Computed values

- Σ5(210) GB in Cu with S substituted at the compressed site: PET-MAD (a learned potential) ΔE_seg per defect -1.02 eV, grain-boundary energy γGB -0.174 J m⁻², excess volume 1.28 Å
- Σ = 11 (332) boundary in molybdenum with sulfur segregated to both the large-volume and the small-volume substitutional site: DFT-r2SCAN ΔE_seg per defect -1.84 eV, excess volume 1.54 Å, specific resistance 1.759 fΩ m²
- Σ19(116) grain boundary in Ir, second form, with its tight atom taken out, in a 2-fold cell: PET-MAD (a learned potential) ΔE_seg per defect -0.942 eV, grain-boundary energy γGB 1.75 J m⁻², excess volume 0.319 Å
- Ru (112̄2) grain boundary with O at interstitial site 1: r2SCAN (our DFT code, on a learned potential's structure, coarse mesh) ΔE_seg per defect -0.235 eV, grain-boundary energy γGB 0.63 J m⁻²
- Cl-doped Ir Σ13(320) boundary (dopant on the loose substitutional site): DFT-r2SCAN ΔE_seg per defect -3.27 eV, excess volume 1.21 Å
- C-doped Cu Σ13(510) grain boundary (configuration 2, tight substitutional site): PET-MAD (a learned potential) ΔE_seg per defect -0.778 eV, grain-boundary energy γGB 0.655 J m⁻², excess volume 0.372 Å
- (101̄3) grain boundary in Ru with interstitial C at site 1 and substitutional C at the tight site: PET-MAD (a learned potential) ΔE_seg per defect 0.0544 eV, excess volume 0.811 Å
- a Σ19(331) grain boundary in Co with P for its roomy atom: PET-OMATPES (a learned potential) ΔE_seg per defect -0.476 eV, grain-boundary energy γGB 0.814 J m⁻², excess volume 0.955 Å
- (202̄3) grain boundary in ruthenium where O occupies void 1, S replaces the host atom at the spacious site and the compressed lattice site is vacant: DFT-r2SCAN ΔE_seg per defect -2.23 eV, grain-boundary energy γGB -0.305 J m⁻², excess volume 1.03 Å, specific resistance 0.856 fΩ m²
- Mo Σ3(111) grain boundary with C at interstitial site 1 (3-fold supercell): PET-MAD (a learned potential) ΔE_seg per defect -1.57 eV, excess volume 0.272 Å
- a (21-30) grain boundary in Ru with S for its tight atom: PET-MAD (a learned potential) ΔE_seg per defect -1.65 eV, grain-boundary energy γGB 0.642 J m⁻², excess volume 0.548 Å
- (213̄0) grain boundary in ruthenium containing a monovacancy at its compressed site: DFT-r2SCAN ΔE_seg per defect -2.61 eV, grain-boundary energy γGB 1.97 J m⁻², excess volume 0.293 Å, specific resistance 0.6276 fΩ m²
- a (10-14) grain boundary in Ru with C in hole 1 and C in hole 2 and S for its tight atom: DFT-r2SCAN ΔE_seg per defect -1.46 eV, grain-boundary energy γGB -0.684 J m⁻², excess volume 0.830 Å
- Σ5(210) GB in Ir with Si substituted at the compressed site: PET-MAD (a learned potential) ΔE_seg per defect -0.178 eV, grain-boundary energy γGB 1.23 J m⁻², excess volume 1.02 Å
- Σ11(113) GB in Cu with interstitial O at site 1: LDA (Quantum ESPRESSO, on a learned potential's structure) ΔE_seg per defect -0.675 eV, grain-boundary energy γGB -0.678 J m⁻²
- a Σ5(310) grain boundary in W with S for its roomy atom: PET-MAD (a learned potential) ΔE_seg per defect -2.92 eV, excess volume 1.05 Å
- Σ5(310) grain boundary in Mo with C at interstitial sites 1 and 3 and substitutional O at the expanded site: PET-MAD (a learned potential) ΔE_seg per defect -0.439 eV, excess volume 1.96 Å
- Mo Σ13(134) GB with the atom at its large-volume site removed: DFT-r2SCAN ΔE_seg per defect -2.49 eV, grain-boundary energy γGB 2.30 J m⁻², excess volume 0.269 Å, specific resistance 0.9346 fΩ m²
- Σ13(510) grain boundary in tungsten with interstitial boron at site 1 and the host atom at the roomy site removed: PET-MAD (a learned potential) ΔE_seg per defect -1.71 eV, excess volume 1.15 Å
- Σ9(221) grain boundary in Cu with O at interstitial site 1 and S at the tight substitutional site: PET-MAD (a learned potential) ΔE_seg per defect -0.536 eV, grain-boundary energy γGB -0.0208 J m⁻², excess volume 1.28 Å
- Σ5(310) grain boundary in Mo with O at interstitial site 2 and substitutional S at the tight site: PET-MAD (a learned potential) ΔE_seg per defect -2.36 eV, excess volume 1.11 Å
- Σ13(510) W grain boundary with Cl at interstitial site 1: PET-MAD (a learned potential) ΔE_seg per defect -2.89 eV, excess volume 0.687 Å
- a Σ5(210) grain boundary in Ir with S in hole 1 and S in hole 2: PET-MAD (a learned potential) ΔE_seg per defect -1.66 eV, excess volume 2.27 Å
- Σ5(210) grain boundary in Cu with a vacancy at the loose site in a 2-fold supercell: LDA (VASP, on a learned potential's structure) ΔE_seg per defect 0.182 eV, grain-boundary energy γGB 1.99 J m⁻²